Simulation summary

Q: What does RPBE give for MgTiN₂ (010) (Pnma)?
A: The E_ad of C using RPBE is 3.48 eV.